Computed values

Q: What does HSE06 on r²SCAN geometries give for a Ga atom (bonded to 4 O; 3.41 Å from the defect) at an O vacancy holding one H (charge +1; as H on metal; the missing O was bonded to 1 In, 1 Ga and 1 Zn; nearest metals Ga at 2.0 Å, In at 2.1 Å, Zn at 2.7 Å, In at 3.1 Å and Ga at 3.4 Å) in amorphous InGaZnO₄ generated with a cooling rate of 270 K/ps (remark: such values missed their lab check; a learned potential made the glass)?
A: The quadrupole coupling C_Q of ⁷¹Ga is -13.8 MHz.